First-principles data

| Crystal | Symmetry | System | Theory | Remark | Electron effective mass [m_0] |
|---|---|---|---|---|---|
| LiAuAl2Se4 | I-42m | - | BLYP | - | 0.19 |
| tetragonal CsNa2SbSe4 | I-42m, No. 121 | +1.6% uniaxial strain along [100], other dimensions held | mBEEF | - | 1.14 |
| PtSeO4 | Cmcm | - | DFT (LDA) | - | 0.53 |
| orthorhombic SrPtO3 | Imma, No. 74 | - | DFT-PBEsol | doubtful: the gap is so narrow that the bands may be inverted | 2.13 |
| rhombohedral TaS2H | R3m, No. 160 | - | r2SCAN+D3(BJ) | - | 0.66 |
| rhombohedral MgGa2SnO6 | R3, No. 146 | - | DFT (LDA) | - | 0.24 |
| RbTe | P-62m | at 1 GPa | DFT-r2SCAN | - | 0.26 |
| trigonal In4Ga2Se5S | P3m1, No. 156 | - | r2SCAN+D3(BJ) | - | 0.14 |
| W4SeTe7 | Pm | +1.6% uniaxial strain along [100] | rev-vdW-DF2 | - | 0.56 |
| tetragonal K2CdGeSe4 | I-4, No. 82 | - | LAK | - | 0.30 |
| KIBr | Cm | - | HISS | doubtful | 0.37 |
| AuInGeSe2S2 | C2 | +1.6% uniaxial strain along [100] | DFT-HSE06 | - | 0.17 |